Relaxed structures from a DFT study of C on Mg's site in MgZn7Se8 (F-43m)

They can include metastable forms and reference structures, such as a clean host or a free molecule. Learned potentials proposed many of the starting structures, and made any amorphous part.

A periodic cell (CMg3Se32Zn28, charge +2), relaxed in r2SCAN:
64
Lattice="0 11.4043 0 -11.4043 0 0 0 0 11.4043" pbc="T T T"
Zn -2.826 2.824 0.089
Zn -8.579 8.579 0.089
Se -10.215 1.188 1.18
Se -1.181 10.223 1.182
Se -4.291 1.422 1.422
Se -7.209 4.193 1.425
Se -1.421 4.292 1.421
Se -9.98 7.113 1.421
Se -4.189 7.211 1.429
Se -7.107 9.98 1.422
Zn -2.825 0.084 2.825
Zn -0.089 2.822 2.825
Zn -11.317 8.581 2.823
Zn -8.582 11.311 2.82
Zn -5.728 2.861 2.857
Zn -8.54 5.677 2.855
Zn -2.863 5.724 2.86
Zn -5.679 8.536 2.86
Se -7.211 1.433 4.182
Se -9.961 4.19 4.183
Se -1.431 7.209 4.189
Se -4.191 9.964 4.19
Se -1.424 1.423 4.291
Se -4.272 4.273 4.271
Se -7.127 7.128 4.275
Se -9.976 9.977 4.29
Zn -11.397 0.001 5.703
Mg -5.698 0.006 5.697
Zn -8.54 2.856 5.676
Zn -2.86 2.86 5.729
Mg -11.392 5.701 5.698
Zn -5.7 5.697 5.699
Zn -8.541 8.541 5.729
Zn -2.861 8.536 5.679
Se -9.974 1.429 7.112
Se -7.126 4.277 7.124
Se -4.276 7.127 7.126
Se -1.422 9.98 7.106
Se -4.185 1.433 7.211
Se -1.427 4.193 7.208
Se -9.968 7.217 7.213
Se -7.206 9.973 7.206
Zn -5.678 2.856 8.539
Zn -8.544 5.724 8.541
Zn -2.857 5.677 8.54
Zn -5.729 8.541 8.541
Zn -8.58 0.081 8.579
Zn -11.319 2.82 8.582
Zn -0.091 8.581 8.581
Zn -2.821 11.311 8.581
Se -7.112 1.428 9.973
Se -4.186 4.19 9.959
Se -9.973 4.288 9.973
Se -1.422 7.113 9.979
Se -7.214 7.214 9.965
Se -4.29 9.977 9.976
Se -1.183 1.193 10.213
Se -10.209 10.219 10.21
Zn -8.583 2.818 11.319
Zn -2.821 8.582 11.317
C -11.399 0.002 11.396
Zn -5.704 0.001 11.396
Zn -11.398 5.694 11.397
Mg -5.698 5.702 11.392

A periodic cell (CMg3Se32Zn28), relaxed in r2SCAN:
64
Lattice="0 11.4043 0 -11.4043 0 0 0 0 11.4043" pbc="T T T"
Zn -5.704 0.005 0.009
Zn -8.599 2.803 0.02
Zn -2.818 2.816 0.004
Zn -11.394 5.696 0.008
Mg -5.684 5.719 0.008
Zn -8.588 8.586 0.002
Se -1.275 10.133 1.277
Se -10.062 1.342 1.376
Se -4.28 1.441 1.429
Se -7.171 4.229 1.449
Se -1.419 4.278 1.424
Se -9.962 7.122 1.43
Se -4.184 7.218 1.434
Se -7.127 9.984 1.424
Zn -8.586 0.003 2.823
Zn -2.783 0.044 2.795
Zn -11.4 2.819 2.822
Zn -2.833 5.727 2.847
Zn -11.362 8.621 2.791
Zn -5.677 8.568 2.845
Zn -5.712 2.864 2.871
Zn -8.539 5.687 2.869
Se -7.178 1.457 4.236
Se -9.945 4.221 4.238
Se -1.42 7.212 4.2
Se -4.19 9.979 4.199
Se -1.414 1.437 4.289
Se -4.26 4.292 4.275
Se -7.111 7.141 4.274
Se -9.965 9.985 4.288
Zn -11.394 0.007 5.718
Mg -5.686 0.003 5.697
Zn -8.553 2.845 5.724
Zn -2.85 2.861 5.726
Mg -11.397 5.716 5.699
Zn -5.691 5.709 5.709
Zn -8.539 8.551 5.726
Zn -2.837 8.564 5.682
Se -7.115 4.28 7.136
Se -4.258 7.138 7.124
Se -1.419 9.985 7.128
Se -9.978 1.425 7.151
Se -4.226 1.459 7.188
Se -1.435 4.229 7.186
Se -9.939 7.174 7.191
Se -7.168 9.963 7.186
Zn -2.82 -0.001 8.586
Zn -5.707 2.842 8.576
Zn -0.013 2.799 8.617
Zn -8.552 5.692 8.574
Zn -2.851 5.684 8.557
Zn -5.71 8.545 8.554
Zn -11.401 8.585 8.586
Zn -8.599 11.387 8.611
Se -7.137 1.419 9.99
Se -4.226 4.225 9.959
Se -9.98 4.265 9.988
Se -1.411 7.119 9.972
Se -7.176 7.178 9.957
Se -4.281 9.989 9.973
Se -1.368 1.327 10.077
Se -10.07 10.036 10.07
C -11.393 0.012 11.395
Zn -2.78 8.62 11.361

A periodic cell (CMg3Se32Zn28, charge +1, net moment 1 μB), relaxed in r2SCAN with forces of up to 0.10 eV/Å left:
64
Lattice="0 11.4043 0 -11.4043 0 0 0 0 11.4043" pbc="T T T"
Zn -2.811 2.8 0.043
Zn -8.601 8.592 0.044
C -0.009 11.39 0.004
Se -1.234 10.169 1.231
Se -10.146 1.254 1.274
Se -4.291 1.42 1.418
Se -7.198 4.203 1.432
Se -1.425 4.278 1.425
Se -9.98 7.112 1.419
Se -4.193 7.207 1.428
Se -7.122 9.973 1.427
Zn -2.808 0.058 2.806
Zn -0.041 2.801 2.81
Zn -11.343 8.594 2.805
Zn -8.599 11.362 2.808
Zn -5.726 2.85 2.855
Zn -8.546 5.678 2.855
Zn -2.854 5.721 2.852
Zn -5.679 8.541 2.854
Se -7.198 1.434 4.202
Se -9.963 4.202 4.201
Se -1.43 7.207 4.192
Se -4.192 9.966 4.191
Se -1.421 1.422 4.287
Se -4.268 4.272 4.268
Se -7.122 7.127 4.274
Se -9.973 9.976 4.284
Zn -8.552 2.847 5.68
Zn -2.857 2.849 5.726
Mg -11.4 5.703 5.697
Zn -5.704 5.686 5.701
Zn -8.548 8.539 5.726
Zn -2.856 8.541 5.679
Mg -5.697 11.401 5.696
Zn -0.002 11.392 5.708
Se -9.98 1.42 7.117
Se -7.129 4.268 7.129
Se -4.276 7.126 7.12
Se -1.428 9.973 7.12
Se -4.202 1.432 7.199
Se -1.433 4.202 7.198
Se -9.968 7.199 7.202
Se -7.202 9.967 7.198
Zn -8.55 5.717 8.547
Zn -2.857 5.678 8.545
Zn -5.728 8.54 8.544
Zn -8.604 0.038 8.601
Zn -11.365 2.795 8.599
Zn -5.68 2.846 8.55
Zn -0.044 8.593 8.599
Zn -2.808 11.359 8.599
Se -7.122 1.423 9.977
Se -4.2 4.2 9.963
Se -9.974 4.276 9.973
Se -1.421 7.113 9.977
Se -7.204 7.199 9.964
Se -4.288 9.976 9.971
Se -1.27 1.251 10.147
Se -10.152 10.132 10.15
Zn -2.808 8.594 11.341
Zn -8.602 2.796 11.368
Mg -5.698 5.703 11.398
Zn 0 5.682 11.401
Zn -5.714 11.393 11.402

A periodic cell (CMg3Se32Zn28, charge +1, net moment 1 μB), relaxed in r2SCAN with forces of up to 0.17 eV/Å left:
64
Lattice="0 11.4043 0 -11.4043 0 0 0 0 11.4043" pbc="T T T"
Zn -8.585 2.83 0.135
Zn -2.816 2.813 0.13
Zn -8.631 8.611 0.114
Se -1.276 10.138 1.114
Se -10.028 1.387 1.408
Se -4.318 1.424 1.424
Se -9.994 7.1 1.43
Se -7.137 4.282 1.482
Se -1.399 4.269 1.462
Se -4.207 7.222 1.45
Se -7.158 10.015 1.453
Zn -8.584 0.109 2.846
Zn -2.807 0.114 2.799
Zn -2.838 5.73 2.849
Zn -11.296 8.613 2.811
Zn -11.306 2.827 2.851
Zn -5.703 2.89 2.894
Zn -8.523 5.72 2.897
Zn -5.703 8.585 2.851
Se -1.429 7.243 4.18
Se -4.187 9.998 4.178
Se -7.142 1.486 4.282
Se -1.407 1.455 4.27
Se -9.935 4.28 4.281
Se -4.247 4.305 4.303
Se -7.117 7.18 4.308
Se -9.962 10.021 4.274
Zn -2.84 2.846 5.732
Zn -8.53 2.891 5.73
Zn -5.714 5.712 5.725
Mg -0.034 5.727 5.736
Zn -8.577 8.581 5.733
Zn -2.879 8.551 5.666
Mg -5.692 11.395 5.735
Zn -0.026 11.4 5.681
Se -9.99 1.425 7.111
Se -4.279 7.136 7.134
Se -1.449 9.975 7.091
Se -4.207 1.449 7.218
Se -7.12 4.302 7.184
Se -9.975 7.212 7.216
Se -7.24 9.989 7.243
Se -1.425 4.168 7.252
Zn -5.758 8.532 8.548
Zn -8.627 0.105 8.627
Zn -11.305 2.78 8.641
Zn -5.706 2.835 8.592
Zn -8.586 5.715 8.59
Zn -2.879 5.66 8.553
Zn -0.113 8.557 8.56
Zn -2.875 11.305 8.562
Se -7.158 1.451 10.029
Se -4.191 4.177 9.996
Se -9.962 4.263 10.032
Se -1.453 7.092 9.975
Se -7.25 7.234 9.993
Se -4.335 9.964 9.973
Se -1.297 1.11 10.135
Se -10.312 10.132 10.133
C -0.277 11.149 11.141
Zn -2.866 8.559 11.313
Mg -5.688 5.739 11.391
Zn -0.028 5.673 11.4
Zn -5.746 11.387 11.398

A periodic cell (CMg3Se32Zn28, charge +1, net moment 1 μB), relaxed in r2SCAN with forces of up to 0.22 eV/Å left:
64
Lattice="0 11.4043 0 -11.4043 0 0 0 0 11.4043" pbc="T T T"
Zn -5.735 0.023 0.003
Mg -5.691 5.705 0.005
Zn -0.019 5.73 -0.001
C -0.096 0.113 0.094
Zn -2.83 2.837 0.07
Se -1.256 10.263 1.244
Se -10.253 1.278 1.262
Se -4.311 1.449 1.424
Se -7.231 4.201 1.417
Se -1.441 4.319 1.428
Se -9.982 7.151 1.4
Se -4.187 7.247 1.418
Se -7.146 9.99 1.407
Zn -2.841 0.099 2.825
Zn -0.091 2.846 2.83
Zn -8.577 5.697 2.827
Zn -11.332 8.632 2.797
Zn -5.695 8.579 2.832
Zn -8.629 11.349 2.798
Zn -5.742 2.88 2.855
Zn -2.88 5.744 2.859
Se -7.23 1.45 4.177
Se -9.973 4.212 4.191
Se -7.125 7.131 4.233
Se -1.438 7.24 4.174
Se -4.203 9.986 4.189
Se -1.437 1.442 4.3
Se -4.28 4.284 4.278
Se -9.983 9.993 4.298
Mg -5.696 0.032 5.68
Zn -0.014 0.016 5.724
Zn -8.576 2.85 5.685
Zn -2.864 2.871 5.738
Zn -5.716 5.719 5.689
Mg -0.015 5.707 5.681
Zn -8.524 8.538 5.701
Zn -2.851 8.575 5.682
Se -9.978 1.422 7.139
Se -7.123 4.267 7.11
Se -4.262 7.13 7.111
Se -1.419 9.984 7.134
Se -4.198 1.448 7.217
Se -1.436 4.209 7.215
Se -9.948 7.178 7.156
Se -7.166 9.967 7.157
Zn -8.538 5.714 8.525
Zn -5.717 8.542 8.523
Zn -11.355 2.808 8.616
Zn -5.697 2.855 8.562
Zn -2.855 5.698 8.56
Zn -11.374 8.593 8.582
Zn -8.597 11.374 8.589
Zn -2.812 11.35 8.61
Se -7.168 7.175 9.939
Se -7.145 1.425 9.966
Se -4.201 4.208 9.965
Se -9.991 4.312 9.972
Se -1.417 7.15 9.964
Se -4.311 10.001 9.973
Se -10.063 10.057 10.059
Se -1.272 1.273 10.232
Zn -8.634 2.809 11.327
Zn -2.805 8.639 11.314
Zn -8.587 8.591 11.367

A periodic cell (CMg7Se64Zn56, charge +2), relaxed in r2SCAN:
128
Lattice="-11.4043 0 11.4043 0 11.4043 11.4043 -11.4043 11.4043 0" pbc="T T T"
Zn -2.828 2.827 0.105
Zn -8.579 8.579 0.105
Zn -2.83 0.108 2.831
Zn -0.106 2.827 2.828
Zn -11.302 8.579 2.828
Zn -8.581 11.305 2.825
Zn -5.727 2.873 2.874
Zn -8.532 5.681 2.873
Zn -2.873 5.726 2.874
Zn -5.681 8.532 2.873
Se -4.277 4.275 4.278
Se -7.127 7.126 4.28
Se -9.98 9.981 4.304
Se -12.828 12.828 4.306
Zn -8.533 2.872 5.681
Zn -2.874 2.873 5.726
Zn -5.703 5.701 5.704
Zn -8.534 8.533 5.726
Zn -2.873 8.532 5.68
Zn -14.249 8.564 5.696
Zn -8.565 14.248 5.696
Zn -11.405 11.404 5.75
Se -7.129 4.275 7.129
Se -4.278 7.126 7.129
Se -12.837 9.973 7.137
Se -9.975 12.834 7.137
Se -9.957 7.157 7.159
Se -7.159 9.955 7.16
Se -15.653 12.853 7.158
Se -12.854 15.651 7.159
Zn -5.682 2.872 8.534
Zn -8.534 5.725 8.535
Zn -2.874 5.681 8.533
Zn -5.726 8.533 8.534
Zn -8.58 0.105 8.579
Zn -11.306 2.825 8.582
Zn -14.248 5.696 8.563
Zn -17.118 8.565 8.563
Zn -11.399 8.558 8.558
Zn -0.106 8.58 8.579
Zn -2.826 11.305 8.581
Zn -14.254 11.414 8.56
Zn -8.558 11.399 8.558
Zn -5.697 14.248 8.564
Zn -11.414 14.254 8.56
Zn -8.566 17.117 8.565
Se -9.944 9.943 9.945
Se -12.865 12.863 9.948
Se -9.983 4.3 9.983
Se -12.837 7.133 9.976
Se -7.157 7.155 9.958
Se -15.677 9.973 9.975
Se -4.303 9.981 9.98
Se -18.507 12.828 9.984
Se -7.136 12.835 9.976
Se -15.651 15.649 9.956
Se -9.976 15.674 9.976
Se -12.83 18.504 9.981
Zn -8.582 2.825 11.304
Zn -2.826 8.58 11.302
Zn -11.405 5.749 11.405
Zn -14.254 8.56 11.412
Zn -8.558 8.558 11.399
Zn -17.063 11.406 11.406
Mg -11.404 11.402 11.405
Zn -5.749 11.405 11.405
Zn -14.252 14.253 11.399
Zn -8.56 14.254 11.414
Mg -17.105 17.105 11.425
Zn -11.406 17.063 11.406
C -11.405 22.803 11.406
Se -21.62 12.592 12.594
Se -12.596 21.617 12.597
Se -12.828 4.301 12.829
Se -9.975 7.133 12.837
Se -18.507 9.981 12.831
Se -7.135 9.973 12.837
Se -15.677 12.835 12.837
Se -4.305 12.828 12.828
Se -18.627 15.588 12.842
Se -12.837 15.675 12.837
Se -9.981 18.504 12.831
Se -15.588 18.627 12.841
Se -15.652 7.157 12.853
Se -12.866 9.944 12.866
Se -9.946 12.863 12.865
Se -7.158 15.651 12.855
Zn -8.563 5.696 14.247
Zn -5.696 8.563 14.248
Zn -17.117 14.249 14.247
Zn -14.249 17.117 14.248
Zn -11.413 8.559 14.254
Zn -14.252 11.4 14.252
Zn -8.558 11.413 14.254
Zn -11.399 14.253 14.252
Se -18.627 12.84 15.589
Se -21.373 15.586 15.588
Se -12.841 18.626 15.59
Se -15.589 21.372 15.589
Se -12.852 7.156 15.654
Se -15.651 9.954 15.651
Se -9.975 9.974 15.677
Se -12.837 12.835 15.677
Se -7.156 12.851 15.655
Se -9.955 15.649 15.651
Se -15.679 15.677 15.678
Se -18.537 18.535 15.679
Zn -8.564 8.565 17.117
Mg -17.107 11.42 17.107
Zn -11.406 11.406 17.062
Zn -14.248 14.249 17.116
Mg -22.789 17.105 17.108
Zn -17.109 17.108 17.108
Mg -11.423 17.105 17.107
Mg -17.107 22.786 17.109
Se -12.831 9.981 18.507
Se -9.984 12.829 18.507
Se -18.538 15.677 18.538
Se -15.68 18.536 18.537
Se -15.589 12.84 18.627
Se -12.842 15.588 18.627
Se -21.375 18.627 18.628
Se -18.628 21.371 18.627
Se -15.588 15.587 21.373
Se -18.628 18.626 21.374
Se -12.593 12.592 21.622
Se -21.617 21.616 21.619
Mg -17.108 17.106 22.79

A periodic cell (CMg7Se64Zn56), relaxed in r2SCAN with forces of up to 0.18 eV/Å left:
128
Lattice="-11.4043 0 11.4043 0 11.4043 11.4043 -11.4043 11.4043 0" pbc="T T T"
Zn -2.815 2.812 0.006
Zn -2.801 0.025 2.797
Zn -0.006 2.818 2.812
Zn -11.387 8.618 2.786
Zn -5.71 8.554 2.848
Zn -2.857 5.703 2.851
Se -4.281 4.272 4.276
Se -7.133 7.125 4.276
Se -9.98 9.985 4.271
Se -12.828 12.83 4.277
Zn -2.858 2.85 5.703
Zn -5.711 5.697 5.703
Zn -14.243 8.566 5.68
Zn -8.559 8.552 5.7
Zn -2.856 8.552 5.7
Zn -11.404 11.407 5.705
Se -7.136 4.269 7.133
Se -4.282 7.123 7.126
Se -12.83 9.978 7.128
Se -9.975 12.834 7.124
Se -9.952 7.156 7.158
Se -7.164 9.944 7.157
Se -15.655 12.858 7.16
Se -12.866 15.646 7.158
Zn -2.859 5.699 8.55
Zn -8.555 11.405 8.55
Zn -11.406 2.798 8.606
Zn -5.713 2.844 8.557
Zn -8.562 5.697 8.556
Zn -5.71 8.548 8.55
Zn -11.405 8.553 8.552
Zn -14.258 11.407 8.552
Zn -2.809 11.4 8.594
Zn -11.407 14.256 8.551
Se -7.163 7.154 9.948
Se -9.944 9.943 9.942
Se -12.863 12.862 9.944
Se -15.652 15.643 9.945
Se -9.988 4.27 9.985
Se -12.834 7.128 9.977
Se -15.681 9.975 9.976
Se -4.28 9.979 9.974
Se -18.543 12.819 9.984
Se -7.129 12.833 9.971
Se -9.975 15.68 9.971
Se -12.829 18.529 9.973
Zn -8.605 2.803 11.405
Zn -11.41 5.704 11.405
Zn -14.259 8.554 11.405
Zn -8.555 8.552 11.402
Zn -2.796 8.611 11.38
Zn -17.109 11.401 11.404
Mg -11.405 11.401 11.404
Zn -5.71 11.405 11.399
Zn -14.257 14.255 11.402
Zn -8.554 14.257 11.403
Mg -17.101 17.109 11.416
Zn -11.406 17.103 11.399
C -11.415 22.786 11.41
Se -21.484 12.752 12.748
Se -12.731 21.505 12.716
Se -12.835 4.276 12.83
Se -9.981 7.128 12.83
Se -18.54 9.977 12.825
Se -7.129 9.977 12.828
Se -15.682 12.828 12.829
Se -4.283 12.828 12.824
Se -18.59 15.624 12.849
Se -12.831 15.679 12.828
Se -9.982 18.533 12.82
Se -15.61 18.604 12.84
Se -15.654 7.159 12.861
Se -12.867 9.942 12.864
Se -9.946 12.863 12.86
Se -7.164 15.648 12.863
Zn -8.55 5.701 14.249
Zn -5.681 8.566 14.241
Zn -20.005 11.41 14.205
Zn -14.244 17.131 14.242
Zn -11.409 8.552 14.256
Zn -14.259 11.403 14.254
Zn -8.555 11.407 14.255
Zn -17.111 14.261 14.25
Zn -11.405 14.255 14.254
Zn -5.709 14.255 14.258
Zn -8.56 17.108 14.255
Se -12.865 7.156 15.649
Se -15.651 9.943 15.645
Se -18.584 12.853 15.619
Se -21.356 15.631 15.619
Se -9.95 15.645 15.649
Se -12.842 18.607 15.605
Se -15.609 21.366 15.607
Se -9.979 9.975 15.677
Se -12.834 12.829 15.677
Se -7.163 12.858 15.653
Se -15.67 15.689 15.668
Se -18.523 18.542 15.666
Zn -8.549 8.557 17.105
Mg -17.107 11.412 17.104
Zn -11.409 11.402 17.103
Zn -19.955 14.259 17.091
Zn -14.253 14.261 17.109
Zn -8.562 14.251 17.112
Mg -22.8 17.103 17.104
Zn -17.099 17.116 17.096
Mg -11.421 17.109 17.098
Mg -17.101 22.791 17.098
Se -12.833 9.975 18.531
Se -9.988 12.819 18.536
Se -18.527 15.682 18.525
Se -15.669 18.541 18.522
Se -15.621 12.852 18.584
Se -12.85 15.621 18.591
Se -21.354 18.584 18.574
Se -18.586 21.358 18.582
Zn -11.407 8.587 19.986
Zn -8.603 11.397 20
Zn -17.096 14.259 19.953
Zn -19.955 17.118 19.952
Zn -14.254 17.103 19.952
Zn -17.111 19.96 19.951
Se -15.622 15.627 21.356
Se -18.58 18.585 21.353
Se -12.749 12.735 21.487
Se -21.468 21.448 21.451
Mg -17.107 17.103 22.798
Zn -20.001 19.998 22.798

A periodic cell (CMg7Se64Zn56, charge +1, net moment 1 μB), relaxed in r2SCAN:
128
Lattice="-11.4043 0 11.4043 0 11.4043 11.4043 -11.4043 11.4043 0" pbc="T T T"
Zn -2.788 2.811 0.126
Zn -8.602 8.622 0.122
Zn -2.787 0.127 2.807
Zn -11.28 8.621 2.803
Zn -5.72 2.86 2.859
Se -4.274 4.264 4.262
Se -7.14 7.129 4.262
Se -9.948 10.035 4.262
Se -12.775 12.857 4.263
Zn -2.89 8.514 5.645
Zn -2.858 2.829 5.687
Zn -8.542 2.86 5.681
Zn -5.719 5.687 5.682
Mg 0 5.726 5.728
Zn -8.577 8.55 5.687
Zn -14.221 8.587 5.699
Zn -11.394 11.415 5.712
Mg -5.671 11.4 5.73
Se -7.139 4.265 7.128
Se -4.293 7.108 7.108
Se -7.181 9.944 7.145
Se -12.81 9.996 7.139
Se -9.964 12.844 7.125
Se -12.863 15.625 7.144
Se -9.962 7.156 7.157
Se -15.654 12.841 7.152
Zn -5.716 2.828 8.544
Zn -2.892 5.645 8.508
Zn -8.576 5.69 8.549
Zn -5.756 8.514 8.51
Zn -0.111 8.535 8.534
Zn -2.859 11.303 8.541
Zn -8.565 11.404 8.544
Zn -11.408 14.244 8.545
Zn -8.594 0.128 8.614
Zn -11.278 2.808 8.616
Zn -14.221 5.703 8.586
Zn -17.109 8.586 8.587
Zn -11.394 8.567 8.558
Zn -14.244 11.417 8.558
Zn -5.68 14.251 8.582
Zn -8.562 17.13 8.584
Se -7.178 7.145 9.944
Se -9.94 9.949 9.946
Se -4.329 9.947 9.943
Se -12.856 12.863 9.949
Se -15.662 15.625 9.94
Se -12.863 18.47 9.944
Se -9.952 4.264 10.035
Se -12.812 7.146 9.993
Se -15.663 9.994 9.992
Se -7.135 12.825 9.971
Se -18.542 12.855 10.034
Se -9.984 15.671 9.972
C -0.332 11.06 11.07
Zn -2.867 8.535 11.291
Zn -11.397 5.721 11.41
Zn -8.566 8.547 11.397
Zn -14.247 8.565 11.412
Zn -17.089 11.413 11.411
Mg -11.407 11.396 11.4
Zn -5.736 11.381 11.378
Zn -14.261 14.242 11.396
Zn -8.564 14.246 11.401
Mg -17.079 17.129 11.402
Zn -11.428 17.072 11.381
Zn -19.963 14.253 11.545
Se -12.694 21.513 12.491
Se -9.963 7.126 12.844
Se -15.652 7.154 12.84
Se -7.138 9.974 12.823
Se -21.406 12.808 12.804
Se -15.681 12.846 12.845
Se -4.3 12.811 12.81
Se -7.161 15.645 12.842
Se -12.836 15.668 12.824
Se -9.996 18.505 12.811
Se -12.773 4.264 12.857
Se -12.861 9.948 12.866
Se -18.542 10.033 12.856
Se -9.952 12.857 12.854
Se -18.519 15.693 12.908
Se -15.598 18.615 12.855
Zn -14.259 5.692 14.23
Zn -17.118 8.547 14.229
Zn -11.409 8.547 14.242
Zn -5.681 8.589 14.243
Zn -14.263 11.403 14.242
Zn -8.564 11.407 14.243
Zn -19.96 11.55 14.248
Zn -11.404 14.247 14.242
Zn -22.665 14.253 14.247
Zn -14.222 17.13 14.245
Zn -17.067 14.297 14.295
Zn -19.918 17.15 14.294
Zn -8.545 17.089 14.261
Se -12.863 7.145 15.628
Se -15.662 9.943 15.625
Se -7.156 12.839 15.649
Se -9.963 15.646 15.647
Se -12.824 18.655 15.581
Se -15.556 21.385 15.579
Se -9.982 9.972 15.669
Se -12.836 12.827 15.669
Se -18.514 12.905 15.696
Se -21.304 15.694 15.693
Se -15.626 15.721 15.72
Se -18.489 18.587 15.72
Zn -8.561 8.588 17.126
Zn -11.429 11.382 17.068
Zn -19.917 14.295 17.142
Zn -14.222 14.251 17.127
Zn -17.07 17.146 17.142
Mg -11.441 17.108 17.108
Mg -17.102 22.761 17.107
Se -12.862 9.947 18.474
Se -9.997 12.811 18.505
Se -15.595 12.858 18.617
Se -18.492 15.72 18.584
Se -21.356 18.615 18.613
Se -15.644 18.566 18.567
Se -12.825 15.582 18.655
Se -18.631 21.386 18.655
Se -15.557 15.582 21.386
Se -18.633 18.653 21.388
Se -12.684 12.491 21.527
Se -21.72 21.514 21.517
Mg -17.106 17.106 22.767

A periodic cell (CMg3Se32Zn28, charge +2), relaxed in HSE06 with forces of up to 0.11 eV/Å left:
64
Lattice="0 11.4043 0 -11.4043 0 0 0 0 11.4043" pbc="T T T"
Zn -2.814 2.814 0.095
Zn -8.589 8.587 0.093
Se -10.22 1.18 1.179
Se -1.17 10.23 1.169
Se -4.294 1.422 1.422
Se -7.211 4.19 1.411
Se -1.424 4.301 1.421
Se -9.978 7.107 1.423
Se -4.187 7.213 1.418
Se -7.102 9.976 1.42
Zn -2.813 0.089 2.812
Zn -0.098 2.816 2.815
Zn -11.314 8.588 2.812
Zn -8.585 11.305 2.815
Zn -5.73 2.857 2.854
Zn -8.545 5.671 2.854
Zn -2.859 5.727 2.859
Zn -5.674 8.541 2.859
Se -7.213 1.421 4.185
Se -9.982 4.186 4.183
Se -1.419 7.214 4.187
Se -4.184 9.983 4.184
Se -1.423 1.422 4.293
Se -4.271 4.271 4.27
Se -7.13 7.129 4.268
Se -9.98 9.978 4.293
Mg -5.697 0.002 5.696
Zn -8.545 2.857 5.672
Zn -2.855 2.858 5.728
Mg -11.395 5.702 5.696
Zn -5.701 5.7 5.7
Zn -8.543 8.545 5.728
Zn -2.859 8.542 5.674
Zn -11.402 11.403 5.702
Se -9.974 1.426 7.101
Se -7.127 4.273 7.125
Se -4.269 7.129 7.128
Se -1.422 9.978 7.102
Se -4.186 1.422 7.211
Se -1.413 4.189 7.211
Se -9.979 7.216 7.212
Se -7.214 9.988 7.213
Zn -5.673 2.858 8.544
Zn -8.543 5.728 8.543
Zn -2.855 5.672 8.544
Zn -5.728 8.545 8.542
Zn -8.593 0.088 8.591
Zn -11.313 2.809 8.59
Zn -0.094 8.585 8.586
Zn -2.817 11.307 8.584
Se -7.102 1.426 9.973
Se -4.182 4.186 9.981
Se -9.976 4.299 9.974
Se -1.424 7.107 9.978
Se -7.214 7.218 9.979
Se -4.293 9.977 9.979
Se -1.177 1.177 10.218
Se -10.226 10.225 10.222
Zn -8.591 2.81 11.311
Zn -2.812 8.589 11.315
C -11.396 0.008 11.399
Zn -11.402 5.699 11.401
Mg -5.697 5.703 11.393
Zn -5.702 11.403 11.401

A periodic cell (CMg3Se32Zn28, charge +1, net moment 1 μB), relaxed in HSE06 with forces of up to 0.17 eV/Å left:
64
Lattice="0 11.4043 0 -11.4043 0 0 0 0 11.4043" pbc="T T T"
Zn -8.586 2.835 0.144
Zn -2.815 2.803 0.131
Zn -8.623 8.612 0.129
Se -1.271 10.15 1.096
Se -10.038 1.385 1.392
Se -4.326 1.424 1.435
Se -9.997 7.097 1.433
Se -7.127 4.294 1.483
Se -1.396 4.261 1.465
Se -4.212 7.207 1.453
Se -7.16 10.026 1.465
Zn -8.587 0.135 2.843
Zn -2.803 0.119 2.804
Zn -11.286 2.834 2.845
Zn -11.302 8.614 2.806
Zn -5.707 8.581 2.85
Zn -5.703 2.897 2.905
Zn -8.526 5.716 2.903
Zn -2.841 5.714 2.851
Se -1.424 7.231 4.179
Se -4.187 9.996 4.177
Se -7.132 1.482 4.297
Se -1.393 1.461 4.267
Se -9.94 4.289 4.297
Se -4.241 4.303 4.311
Se -7.117 7.176 4.31
Se -9.96 10.027 4.266
Zn -2.838 2.843 5.727
Zn -8.527 2.896 5.729
Zn -5.707 5.71 5.72
Mg -0.032 5.733 5.739
Zn -2.879 8.541 5.661
Zn -8.58 8.582 5.726
Mg -5.686 11.388 5.737
Zn -0.023 11.397 5.684
Se -9.993 1.429 7.103
Se -4.283 7.139 7.146
Se -1.454 9.968 7.089
Se -4.216 1.45 7.215
Se -1.422 4.176 7.237
Se -7.116 4.306 7.184
Se -9.973 7.206 7.214
Se -7.246 9.999 7.237
Zn -8.629 0.112 8.624
Zn -11.312 2.787 8.627
Zn -5.709 2.841 8.594
Zn -8.583 5.712 8.594
Zn -2.874 5.654 8.551
Zn -5.768 8.545 8.551
Zn -0.11 8.546 8.552
Zn -2.872 11.314 8.553
Se -7.162 1.458 10.03
Se -4.189 4.176 10.001
Se -9.965 4.257 10.031
Se -1.452 7.089 9.975
Se -7.248 7.234 10.002
Se -4.33 9.968 9.974
Se -1.284 1.094 10.139
Se -10.326 10.134 10.137
C -0.305 11.115 11.105
Zn -2.864 8.554 11.328
Mg -5.686 5.738 11.387
Zn -0.026 5.672 11.402
Zn -5.749 11.394 11.401
